Calculated properties

1. BaPbNb2O6 (#123): r²SCAN electronic density of states near the Fermi level (within about 0.4 eV) 0.281 states/eV per atom
2. NiAs-type zirconium monotelluride(11-20) slab, 3.7 Å film: GGA-PBEsol electronic density of states near the Fermi level (within about 0.4 eV) 1.189 states/eV per atom